Relaxed structures from a DFT study of GaMe3 adsorbed on fluorinated α-Al2O3(0001), with 5.1 terminal F and 5.1 bridging F per nm²

They can include metastable forms and reference structures, such as a clean host or a free molecule. Learned potentials proposed many of the starting structures, and made any amorphous part.

A slab (Al56C3F28GaH9O70), relaxed in r2SCAN+rVV10 with the first 42 atoms held:
167
Lattice="12.5758 0 0 -6.2879 10.891 0 0 0 32" pbc="T T F"
F 8.126 1.446 5.001
F 3.639 3.002 5.001
F -0.848 4.56 5
F 7.23 6.113 5.001
F 2.74 7.672 5
F -1.755 9.225 5
F 6.331 10.783 5
Al 0.031 0.167 6.603
Al 8.114 1.724 6.604
Al 3.624 3.28 6.603
Al -0.867 4.836 6.604
Al 7.217 6.391 6.604
Al 2.726 7.947 6.604
Al -1.766 9.503 6.603
F 8.436 0.029 7.319
F 3.944 1.585 7.319
F -0.547 3.14 7.318
F 7.538 4.697 7.318
F 3.046 6.253 7.318
F -1.444 7.808 7.318
F 6.639 9.364 7.318
O 11.106 0.622 7.385
O 1.325 1.072 7.357
O 6.614 2.178 7.385
O 9.409 2.628 7.357
O 2.123 3.734 7.385
O 4.918 4.184 7.357
O -2.368 5.29 7.385
O 0.427 5.74 7.357
O 5.716 6.846 7.385
O -4.065 7.295 7.357
O 1.225 8.402 7.385
O 4.02 8.852 7.357
O -3.267 9.957 7.385
O -0.472 10.407 7.357
Al 5.508 1.033 8.221
Al 1.017 2.589 8.221
Al 9.102 4.145 8.221
Al 4.61 5.701 8.221
Al 0.118 7.257 8.221
Al -4.372 8.813 8.221
Al 3.712 10.369 8.221
Al 2.665 0.472 8.544
Al 10.745 2.024 8.545
Al 6.255 3.581 8.543
Al 1.764 5.137 8.539
Al -2.728 6.692 8.543
Al 5.36 8.25 8.541
Al 0.866 9.807 8.542
O 4.29 0.105 9.469
O 6.815 0.52 9.489
O 9.607 0.898 9.474
O -0.202 1.663 9.471
O 2.321 2.084 9.485
O 5.12 2.453 9.462
O 7.882 3.222 9.468
O 10.406 3.634 9.486
O 0.626 4.011 9.466
O 3.385 4.786 9.453
O 5.919 5.201 9.479
O 8.713 5.567 9.469
O -1.102 6.332 9.468
O 1.421 6.75 9.488
O 4.222 7.129 9.466
O 6.987 7.891 9.469
O -3.067 8.306 9.491
O -0.27 8.678 9.467
O 2.493 9.445 9.471
O 5.018 9.861 9.49
O -4.759 10.235 9.471
Al 0.017 0.01 10.297
Al 8.091 1.567 10.309
Al 3.612 3.131 10.291
Al -0.886 4.672 10.289
Al 7.201 6.231 10.295
Al 2.709 7.791 10.291
Al -1.777 9.345 10.293
Al 5.375 1.031 10.831
Al 0.891 2.58 10.822
Al 8.956 4.135 10.827
Al 4.481 5.707 10.808
Al -0.011 7.25 10.817
Al -4.502 8.812 10.821
Al 3.576 10.368 10.822
O 11.152 0.511 11.636
O 3.857 1.69 11.631
O 6.674 2.059 11.618
O 2.169 3.623 11.628
O 4.685 4.07 11.601
O -2.324 5.174 11.627
O 0.204 5.591 11.648
O 2.969 6.37 11.641
O 5.765 6.749 11.627
O -1.523 7.913 11.649
O 1.272 8.293 11.63
O -3.217 9.85 11.642
O 8.355 0.134 11.671
O 1.107 0.927 11.659
O 9.185 2.482 11.655
O -0.626 3.244 11.654
O 7.448 4.804 11.659
O 8.291 7.153 11.652
O 3.799 8.713 11.657
O 6.563 9.475 11.658
O -0.694 10.258 11.661
Al 2.761 0.578 12.598
Al 10.803 2.121 12.577
Al 6.28 3.668 12.607
Al 1.842 5.229 12.558
Al -2.659 6.784 12.568
Al 5.426 8.352 12.58
Al 0.933 9.901 12.584
Al 12.467 0.011 12.889
Al 7.925 1.555 12.914
Al 3.507 3.116 12.886
Al -1.015 4.658 12.88
Al 7.069 6.23 12.885
Al 2.583 7.778 12.882
Al -1.912 9.336 12.885
F 5.078 2.696 13.621
O 2.383 1.977 13.736
O 10.456 3.527 13.74
O 3.161 4.637 13.749
O 5.967 5.118 13.741
O 1.479 6.63 13.72
O -3.01 8.186 13.736
O 5.067 9.759 13.747
O 6.856 0.394 13.784
F 9.527 1.01 13.817
O -0.424 1.52 13.77
O 7.665 3.079 13.77
F 0.543 4.117 13.823
F 8.637 5.68 13.816
O -1.33 6.169 13.755
F 4.142 7.233 13.818
O 6.77 7.751 13.768
F -0.342 8.741 13.807
O 2.269 9.281 13.773
F -4.839 10.348 13.823
O -2.202 10.832 13.806
Al 0.881 2.428 14.5
Al 8.952 3.986 14.502
Al 4.456 5.526 14.506
Al -0.021 7.045 14.495
Al -4.508 8.658 14.499
Al 3.555 10.212 14.499
Al 5.425 0.491 14.845
F 5.16 1.916 15.817
F 0.9 2.635 16.123
F 8.924 4.212 16.123
F 4.429 5.748 16.127
F -0.006 7.15 16.127
F -4.452 8.936 16.113
F 3.465 10.463 16.115
H -1.385 9.31 16.15
H 0.359 9.634 16.167
C -0.625 10.07 16.364
H -0.641 10.037 17.466
H 2.974 0.298 17.638
H 7.855 1.094 17.553
Ga 5.334 1.184 17.665
H 7.292 2.739 17.884
C 7.138 1.686 18.124
H 2.999 2.017 18.053
C 3.494 1.059 18.222
H 7.338 1.54 19.185
H 3.409 0.806 19.278

A slab (Al56C3F28GaH9O70), relaxed in r2SCAN+rVV10 with the first 42 atoms held:
167
Lattice="12.5758 0 0 -6.2879 10.891 0 0 0 32" pbc="T T F"
F 8.126 1.446 5.001
F 3.639 3.002 5.001
F -0.848 4.56 5
F 7.23 6.113 5.001
F 2.74 7.672 5
F -1.755 9.225 5
F 6.331 10.783 5
Al 0.031 0.167 6.603
Al 8.114 1.724 6.604
Al 3.624 3.28 6.603
Al -0.867 4.836 6.604
Al 7.217 6.391 6.604
Al 2.726 7.947 6.604
Al -1.766 9.503 6.603
F 8.436 0.029 7.319
F 3.944 1.585 7.319
F -0.547 3.14 7.318
F 7.538 4.697 7.318
F 3.046 6.253 7.318
F -1.444 7.808 7.318
F 6.639 9.364 7.318
O 11.106 0.622 7.385
O 1.325 1.072 7.357
O 6.614 2.178 7.385
O 9.409 2.628 7.357
O 2.123 3.734 7.385
O 4.918 4.184 7.357
O -2.368 5.29 7.385
O 0.427 5.74 7.357
O 5.716 6.846 7.385
O -4.065 7.295 7.357
O 1.225 8.402 7.385
O 4.02 8.852 7.357
O -3.267 9.957 7.385
O -0.472 10.407 7.357
Al 5.508 1.033 8.221
Al 1.017 2.589 8.221
Al 9.102 4.145 8.221
Al 4.61 5.701 8.221
Al 0.118 7.257 8.221
Al -4.372 8.813 8.221
Al 3.712 10.369 8.221
Al 2.662 0.469 8.544
Al 10.749 2.024 8.538
Al 6.254 3.58 8.543
Al 1.767 5.139 8.539
Al -2.728 6.696 8.542
Al 5.36 8.252 8.544
Al 0.863 9.803 8.546
O 4.289 0.11 9.47
O 6.813 0.522 9.486
O 9.61 0.9 9.466
O -0.208 1.674 9.453
O 2.326 2.089 9.478
O 5.119 2.455 9.47
O 7.882 3.219 9.468
O 10.403 3.638 9.488
O 0.629 4.018 9.464
O 3.393 4.779 9.468
O 5.917 5.193 9.49
O 8.713 5.565 9.468
O -1.101 6.333 9.47
O 1.425 6.75 9.489
O 4.223 7.123 9.47
O 6.985 7.885 9.469
O -3.066 8.3 9.491
O -0.275 8.677 9.474
O 2.493 9.442 9.471
O 5.016 9.863 9.486
O -4.761 10.232 9.464
Al 0.02 0.019 10.296
Al 8.097 1.559 10.286
Al 3.607 3.119 10.295
Al -0.883 4.678 10.286
Al 7.204 6.234 10.292
Al 2.712 7.789 10.297
Al -1.79 9.347 10.316
Al 5.359 1.022 10.829
Al 0.89 2.594 10.807
Al 8.971 4.139 10.813
Al 4.479 5.701 10.819
Al -0.017 7.258 10.82
Al -4.506 8.812 10.835
Al 3.589 10.357 10.822
O 8.358 0.131 11.65
O 11.154 0.51 11.628
O 1.093 0.961 11.603
O 6.659 2.062 11.626
O -0.626 3.257 11.636
O 2.172 3.638 11.625
O 4.697 4.043 11.649
O -2.324 5.179 11.634
O 5.763 6.737 11.639
O 1.271 8.29 11.634
O 6.552 9.472 11.634
O -3.207 9.838 11.625
O 3.852 1.692 11.662
O 9.187 2.483 11.654
O 7.462 4.798 11.655
O 0.204 5.602 11.652
O 2.969 6.363 11.658
O 8.289 7.142 11.659
O -1.522 7.913 11.672
O 3.802 8.704 11.66
O -0.695 10.26 11.657
Al 2.685 0.556 12.62
Al 10.832 2.111 12.552
Al 6.315 3.672 12.563
Al 1.832 5.238 12.58
Al -2.658 6.796 12.581
Al 5.459 8.36 12.604
Al 0.92 9.897 12.574
Al 12.494 0.001 12.899
Al 7.967 1.538 12.874
Al 3.474 3.118 12.884
Al -1.001 4.668 12.872
Al 7.065 6.233 12.882
Al 2.586 7.789 12.888
Al -1.965 9.331 12.931
F -4.803 10.488 13.63
O 6.865 0.411 13.736
O -0.43 1.529 13.75
O 10.477 3.515 13.725
O 5.979 5.072 13.738
O 1.472 6.647 13.743
O 5.069 9.76 13.737
F 9.527 1.012 13.812
O 2.375 2.012 13.75
F 5.049 2.575 13.8
O 7.646 3.045 13.766
F 0.556 4.126 13.794
O 3.179 4.641 13.765
F 8.638 5.61 13.821
O -1.329 6.16 13.775
F 4.137 7.231 13.834
O 6.775 7.723 13.797
O -3.031 8.159 13.783
F -0.357 8.781 13.832
O 2.268 9.298 13.767
O -2.208 10.864 13.776
Al 8.965 3.934 14.43
Al 5.366 0.882 14.504
Al 0.863 2.415 14.516
Al 4.476 5.544 14.495
Al -0.039 7.091 14.497
Al 3.568 10.211 14.502
Al -4.468 8.286 14.877
F -4.653 9.608 15.869
F 5.412 1.196 16.109
F 0.783 2.749 16.114
F 8.997 4.026 16.105
F 4.566 5.774 16.116
H 7.481 6.195 16.089
H -3.253 6.567 16.146
F -0.137 7.275 16.124
F 3.527 10.467 16.116
C 8.297 6.869 16.345
H 8.137 7.506 17.214
H 6.485 3.886 17.507
Ga 8.604 5.205 17.843
H -1.491 5.746 17.782
C 6.861 4.519 18.313
C -2.172 5.337 18.529
H 6.15 5.332 18.456
H -1.818 4.349 18.827
H 6.907 3.921 19.224
H -2.147 5.987 19.406

A slab (Al56C3F28GaH9O70), relaxed in r2SCAN+rVV10 with the first 42 atoms held:
167
Lattice="12.5758 0 0 -6.2879 10.891 0 0 0 32" pbc="T T F"
F 8.126 1.446 5.001
F 3.639 3.002 5.001
F -0.848 4.56 5
F 7.23 6.113 5.001
F 2.74 7.672 5
F -1.755 9.225 5
F 6.331 10.783 5
Al 0.031 0.167 6.603
Al 8.114 1.724 6.604
Al 3.624 3.28 6.603
Al -0.867 4.836 6.604
Al 7.217 6.391 6.604
Al 2.726 7.947 6.604
Al -1.766 9.503 6.603
F 8.436 0.029 7.319
F 3.944 1.585 7.319
F -0.547 3.14 7.318
F 7.538 4.697 7.318
F 3.046 6.253 7.318
F -1.444 7.808 7.318
F 6.639 9.364 7.318
O 11.106 0.622 7.385
O 1.325 1.072 7.357
O 6.614 2.178 7.385
O 9.409 2.628 7.357
O 2.123 3.734 7.385
O 4.918 4.184 7.357
O -2.368 5.29 7.385
O 0.427 5.74 7.357
O 5.716 6.846 7.385
O -4.065 7.295 7.357
O 1.225 8.402 7.385
O 4.02 8.852 7.357
O -3.267 9.957 7.385
O -0.472 10.407 7.357
Al 5.508 1.033 8.221
Al 1.017 2.589 8.221
Al 9.102 4.145 8.221
Al 4.61 5.701 8.221
Al 0.118 7.257 8.221
Al -4.372 8.813 8.221
Al 3.712 10.369 8.221
Al 2.665 0.471 8.54
Al 10.747 2.027 8.542
Al 6.258 3.583 8.544
Al 1.761 5.136 8.546
Al -2.728 6.693 8.543
Al 5.358 8.249 8.539
Al 0.865 9.804 8.543
O 4.291 0.112 9.469
O 6.814 0.527 9.491
O 9.612 0.899 9.467
O -0.202 1.666 9.47
O 2.323 2.082 9.49
O 5.121 2.456 9.471
O 7.884 3.217 9.469
O 10.408 3.632 9.489
O 0.624 4.01 9.473
O 3.391 4.775 9.471
O 5.914 5.195 9.485
O 8.713 5.565 9.462
O -1.101 6.334 9.468
O 1.423 6.746 9.486
O 4.219 7.122 9.466
O 6.978 7.898 9.453
O -3.064 8.312 9.478
O -0.27 8.679 9.469
O 2.492 9.444 9.468
O 5.014 9.862 9.488
O -4.761 10.241 9.466
Al 0.014 0.011 10.291
Al 8.104 1.565 10.293
Al 3.61 3.122 10.297
Al -0.891 4.679 10.309
Al 7.205 6.242 10.291
Al 2.707 7.784 10.289
Al -1.781 9.342 10.295
Al 5.379 1.033 10.821
Al 0.881 2.589 10.822
Al 8.968 4.143 10.831
Al 4.484 5.692 10.822
Al -0.027 7.247 10.826
Al -4.502 8.819 10.808
Al 3.582 10.361 10.817
O 8.357 0.134 11.649
O 11.153 0.513 11.63
O 6.664 2.071 11.642
O 2.17 3.623 11.635
O 7.45 4.801 11.632
O -2.309 5.171 11.618
O 5.763 6.734 11.628
O 8.279 7.181 11.601
O 1.269 8.286 11.626
O 3.797 8.703 11.648
O 6.562 9.481 11.642
O -3.218 9.861 11.627
O 1.104 0.934 11.657
O 3.868 1.696 11.658
O 9.187 2.479 11.661
O -0.628 3.245 11.671
O 4.7 4.038 11.659
O 0.202 5.593 11.655
O 2.967 6.355 11.653
O -1.535 7.915 11.659
O -0.692 10.265 11.652
Al 2.731 0.572 12.58
Al 10.814 2.122 12.584
Al 6.354 3.689 12.598
Al 1.82 5.233 12.576
Al -2.702 6.78 12.607
Al 5.435 8.341 12.558
Al 0.934 9.896 12.568
Al 7.969 1.556 12.885
Al 3.484 3.122 12.888
Al -1.057 4.667 12.914
Al 7.101 6.227 12.887
Al 2.578 7.77 12.879
Al -1.913 9.341 12.884
Al 6.176 10.89 12.882
F 8.672 5.807 13.622
O 6.871 0.406 13.736
O 2.372 1.98 13.746
O 5.976 5.089 13.736
O 1.473 6.638 13.739
O 6.755 7.749 13.749
O -3.016 8.23 13.741
O 5.072 9.742 13.719
F 9.538 0.961 13.806
O -0.427 1.502 13.773
F 5.041 2.569 13.823
O 7.678 3.051 13.806
O 10.448 3.507 13.784
F 0.544 4.121 13.816
O 3.169 4.631 13.77
O -1.318 6.191 13.769
F 4.136 7.229 13.821
F -0.346 8.792 13.815
O 2.263 9.281 13.755
F -4.841 10.345 13.817
O -2.213 10.863 13.767
Al 5.372 0.878 14.498
Al 0.861 2.432 14.499
Al 4.473 5.541 14.498
Al -0.03 7.098 14.503
Al -4.526 8.638 14.506
Al 3.572 10.156 14.495
Al 9.017 3.603 14.845
F 8.724 5.021 15.82
F 5.427 1.154 16.113
H 10.244 1.869 16.134
F 0.772 2.683 16.115
F 4.487 5.755 16.121
F -0.055 7.323 16.124
F -4.554 8.861 16.127
F 3.588 10.262 16.127
H 8.506 1.518 16.176
C 9.259 2.29 16.363
H 6.462 3.195 17.45
H 9.305 2.264 17.465
Ga 8.745 4.25 17.662
H -1.312 4.39 17.718
H 6.332 4.925 17.802
C 6.873 4.01 18.047
H -2.042 5.926 18.202
C -2.112 4.842 18.305
H 6.71 3.783 19.101
H -1.963 4.584 19.353

A slab (Al56C3F28GaH9O70), relaxed in r2SCAN+rVV10 with the first 42 atoms held:
167
Lattice="12.5758 0 0 -6.2879 10.891 0 0 0 32" pbc="T T F"
F 8.126 1.446 5.001
F 3.639 3.002 5.001
F -0.848 4.56 5
F 7.23 6.113 5.001
F 2.74 7.672 5
F -1.755 9.225 5
F 6.331 10.783 5
Al 0.031 0.167 6.603
Al 8.114 1.724 6.604
Al 3.624 3.28 6.603
Al -0.867 4.836 6.604
Al 7.217 6.391 6.604
Al 2.726 7.947 6.604
Al -1.766 9.503 6.603
F 8.436 0.029 7.319
F 3.944 1.585 7.319
F -0.547 3.14 7.318
F 7.538 4.697 7.318
F 3.046 6.253 7.318
F -1.444 7.808 7.318
F 6.639 9.364 7.318
O 11.106 0.622 7.385
O 1.325 1.072 7.357
O 6.614 2.178 7.385
O 9.409 2.628 7.357
O 2.123 3.734 7.385
O 4.918 4.184 7.357
O -2.368 5.29 7.385
O 0.427 5.74 7.357
O 5.716 6.846 7.385
O -4.065 7.295 7.357
O 1.225 8.402 7.385
O 4.02 8.852 7.357
O -3.267 9.957 7.385
O -0.472 10.407 7.357
Al 5.508 1.033 8.221
Al 1.017 2.589 8.221
Al 9.102 4.145 8.221
Al 4.61 5.701 8.221
Al 0.118 7.257 8.221
Al -4.372 8.813 8.221
Al 3.712 10.369 8.221
Al 2.665 0.471 8.54
Al 10.747 2.029 8.542
Al 6.258 3.584 8.543
Al 1.761 5.136 8.546
Al -2.728 6.691 8.545
Al 5.359 8.248 8.539
Al 0.865 9.804 8.542
O 4.291 0.111 9.467
O 6.814 0.526 9.488
O 9.612 0.897 9.466
O -0.202 1.666 9.469
O 2.323 2.082 9.488
O 5.121 2.456 9.467
O 7.882 3.219 9.466
O 10.409 3.634 9.49
O 0.624 4.01 9.474
O 3.391 4.777 9.47
O 5.914 5.196 9.486
O 8.713 5.566 9.465
O -1.102 6.333 9.471
O 1.423 6.747 9.488
O 4.22 7.124 9.468
O 6.98 7.896 9.457
O -3.064 8.311 9.479
O -0.27 8.678 9.471
O 2.493 9.442 9.469
O 5.014 9.86 9.489
O -4.761 10.239 9.465
Al 0.015 0.011 10.288
Al 8.103 1.568 10.289
Al 3.611 3.122 10.293
Al -0.891 4.679 10.317
Al 7.206 6.24 10.297
Al 2.707 7.783 10.289
Al -1.783 9.342 10.294
Al 5.379 1.033 10.816
Al 0.881 2.59 10.82
Al 8.967 4.143 10.834
Al 4.486 5.692 10.822
Al -0.029 7.246 10.829
Al -4.501 8.815 10.809
Al 3.581 10.363 10.813
O 8.354 0.129 11.646
O 11.158 0.508 11.629
O 3.87 1.698 11.65
O 6.661 2.07 11.634
O 9.186 2.476 11.648
O 2.17 3.625 11.631
O 7.453 4.807 11.637
O -2.314 5.169 11.631
O 5.764 6.735 11.631
O 8.281 7.18 11.612
O 1.27 8.288 11.633
O 6.562 9.479 11.644
O -3.218 9.858 11.623
O -0.692 10.265 11.648
O 1.106 0.933 11.65
O -0.626 3.244 11.671
O 4.701 4.04 11.658
O 0.201 5.595 11.658
O 2.968 6.359 11.653
O -1.537 7.913 11.664
O 3.797 8.71 11.659
Al 2.736 0.573 12.571
Al 10.812 2.121 12.585
Al 6.358 3.691 12.605
Al 1.817 5.233 12.574
Al -2.704 6.776 12.622
Al 5.439 8.337 12.56
Al 0.927 9.899 12.564
Al 12.476 0.001 12.876
Al 7.962 1.568 12.877
Al 3.486 3.125 12.882
Al -1.069 4.655 12.931
Al 7.103 6.226 12.898
Al 2.58 7.771 12.88
Al -1.915 9.339 12.881
O 6.876 0.407 13.738
F 9.559 0.951 13.74
O 2.378 1.979 13.732
O 5.968 5.094 13.738
F 8.663 5.818 13.668
O 1.477 6.64 13.74
O 5.085 9.744 13.737
O -0.417 1.496 13.776
F 5.04 2.57 13.819
O 7.673 3.057 13.789
O 10.446 3.482 13.784
F 0.544 4.12 13.819
O 3.166 4.632 13.767
O -1.314 6.191 13.777
F 4.138 7.236 13.816
O 6.755 7.752 13.754
O -3.013 8.232 13.752
F -0.34 8.796 13.805
O 2.266 9.28 13.776
F -4.833 10.348 13.804
O -2.211 10.863 13.754
Al 3.573 10.2 14.432
Al 5.369 0.882 14.488
Al 0.873 2.432 14.49
Al 4.465 5.543 14.499
Al -0.026 7.102 14.5
Al -4.526 8.646 14.509
Al 9.004 3.627 14.872
F 9.128 2.147 15.881
F 5.365 1.127 16.107
F 0.852 2.672 16.109
H -3.002 5.786 16.146
F 4.455 5.799 16.115
F -0.019 7.386 16.113
F -4.594 8.928 16.119
F 3.582 10.457 16.094
H 7.852 5.456 16.241
C 8.84 4.983 16.255
H 8.968 4.57 17.259
H 1.007 10.67 17.389
H 11.96 1.004 17.54
Ga 9.444 1.085 17.511
H -1.179 2.639 17.862
C 7.705 0.51 18.086
H 7.017 1.353 18.126
C 11.21 1.586 18.073
H 7.767 0.054 19.074
H 11.333 1.415 19.143

A slab (Al56C3F28GaH9O70), relaxed in r2SCAN+rVV10 with the first 42 atoms held:
167
Lattice="12.5758 0 0 -6.2879 10.891 0 0 0 32" pbc="T T F"
F 8.126 1.446 5.001
F 3.639 3.002 5.001
F -0.848 4.56 5
F 7.23 6.113 5.001
F 2.74 7.672 5
F -1.755 9.225 5
F 6.331 10.783 5
Al 0.031 0.167 6.603
Al 8.114 1.724 6.604
Al 3.624 3.28 6.603
Al -0.867 4.836 6.604
Al 7.217 6.391 6.604
Al 2.726 7.947 6.604
Al -1.766 9.503 6.603
F 8.436 0.029 7.319
F 3.944 1.585 7.319
F -0.547 3.14 7.318
F 7.538 4.697 7.318
F 3.046 6.253 7.318
F -1.444 7.808 7.318
F 6.639 9.364 7.318
O 11.106 0.622 7.385
O 1.325 1.072 7.357
O 6.614 2.178 7.385
O 9.409 2.628 7.357
O 2.123 3.734 7.385
O 4.918 4.184 7.357
O -2.368 5.29 7.385
O 0.427 5.74 7.357
O 5.716 6.846 7.385
O -4.065 7.295 7.357
O 1.225 8.402 7.385
O 4.02 8.852 7.357
O -3.267 9.957 7.385
O -0.472 10.407 7.357
Al 5.508 1.033 8.221
Al 1.017 2.589 8.221
Al 9.102 4.145 8.221
Al 4.61 5.701 8.221
Al 0.118 7.257 8.221
Al -4.372 8.813 8.221
Al 3.712 10.369 8.221
Al 2.662 0.47 8.543
Al 10.748 2.025 8.541
Al 6.255 3.58 8.543
Al 1.765 5.137 8.542
Al -2.727 6.694 8.541
Al 5.358 8.251 8.542
Al 0.865 9.805 8.543
O 4.29 0.111 9.468
O 6.812 0.526 9.487
O 9.61 0.901 9.466
O -0.204 1.67 9.462
O 2.323 2.084 9.485
O 5.118 2.456 9.471
O 7.881 3.221 9.468
O 10.406 3.638 9.488
O 0.628 4.014 9.469
O 3.391 4.777 9.471
O 5.914 5.193 9.489
O 8.713 5.567 9.467
O -1.1 6.333 9.469
O 1.424 6.749 9.489
O 4.221 7.122 9.467
O 6.985 7.887 9.466
O -3.066 8.302 9.487
O -0.272 8.679 9.469
O 2.492 9.445 9.468
O 5.016 9.862 9.485
O -4.761 10.234 9.464
Al 0.015 0.013 10.297
Al 8.099 1.563 10.292
Al 3.606 3.118 10.298
Al -0.884 4.677 10.295
Al 7.203 6.235 10.291
Al 2.711 7.791 10.293
Al -1.786 9.346 10.298
Al 5.367 1.028 10.827
Al 0.883 2.587 10.818
Al 8.97 4.141 10.818
Al 4.479 5.697 10.819
Al -0.014 7.254 10.819
Al -4.505 8.813 10.825
Al 3.585 10.366 10.822
O 8.357 0.141 11.647
O 11.156 0.513 11.628
O 1.097 0.943 11.632
O 6.658 2.069 11.633
O 9.185 2.488 11.648
O 2.169 3.629 11.633
O 7.456 4.807 11.647
O -2.32 5.182 11.628
O 5.762 6.739 11.631
O 1.272 8.292 11.629
O 3.798 8.706 11.647
O 6.554 9.473 11.63
O -3.207 9.846 11.617
O 3.856 1.689 11.665
O -0.628 3.251 11.654
O 4.695 4.039 11.655
O 0.206 5.598 11.655
O 2.97 6.362 11.655
O 8.289 7.153 11.654
O -1.521 7.916 11.658
O -0.69 10.264 11.655
Al 2.695 0.548 12.61
Al 10.812 2.114 12.581
Al 6.325 3.68 12.571
Al 1.833 5.238 12.576
Al -2.66 6.795 12.579
Al 5.434 8.363 12.577
Al 0.939 9.907 12.576
Al 7.976 1.561 12.887
Al 3.473 3.11 12.89
Al -1.015 4.667 12.887
Al 7.066 6.233 12.882
Al 2.582 7.792 12.885
Al -1.924 9.345 12.89
Al 6.19 10.888 12.897
O 6.869 0.422 13.739
O 2.369 1.987 13.749
O 10.454 3.53 13.736
O 5.967 5.085 13.735
O 1.476 6.645 13.739
O -3.011 8.202 13.747
O 5.062 9.755 13.728
F -4.81 10.39 13.691
F 9.537 1.024 13.792
O -0.428 1.518 13.764
F 5.039 2.567 13.828
O 7.657 3.076 13.763
F 0.547 4.121 13.822
O 3.171 4.63 13.768
F 8.641 5.662 13.783
O -1.322 6.18 13.767
F 4.138 7.235 13.815
O 6.757 7.746 13.768
F -0.349 8.791 13.816
O 2.273 9.303 13.758
O -2.214 10.856 13.769
Al 5.364 0.873 14.502
Al 0.862 2.422 14.511
Al 8.952 3.986 14.504
Al 4.465 5.548 14.496
Al -0.031 7.101 14.494
Al 3.571 10.195 14.567
Al -4.481 8.423 14.687
F 8.309 7.194 15.942
F -4.684 9.547 15.992
F 5.358 1.069 16.128
F 0.826 2.647 16.131
F 8.944 4.179 16.128
F 4.477 5.83 16.11
F -0.061 7.351 16.113
C 3.546 10.46 16.467
H 8.908 0.05 16.796
H 10.666 0.197 16.8
H 3.617 9.51 17.004
H 5.803 7.45 17.443
H -1.909 8.03 17.531
Ga -4.41 8.285 17.633
H -2.367 9.71 17.863
C -2.586 8.667 18.101
C 6.353 8.004 18.204
H 5.87 8.97 18.361
H 6.314 7.444 19.138
H -2.406 8.51 19.163
